First-principles data

formula; symmetry; method; result
Mg2GeSiN4; Pmn21; r2SCAN meta-GGA; "percent change of axes for 1 percent of volume (a) 0.33; percent change of axes for 1 percent of volume (b) 0.32; percent change of axes for 1 percent of volume (c) 0.35"
Zn2EuGe2; P4/nmm, No. 129; r2SCAN meta-GGA; "percent change of axes for 1 percent of volume (a) 0.35; percent change of axes for 1 percent of volume (c) 0.30"
AuNi3YB; P6/mmm, No. 191; r2SCAN meta-GGA; "percent change of axes for 1 percent of volume (a) 0.34; percent change of axes for 1 percent of volume (c) 0.32"
Co2CaAs2; I4/mmm, No. 139; r2SCAN meta-GGA; "percent change of axes for 1 percent of volume (a) 0.25; percent change of axes for 1 percent of volume (c) 0.51"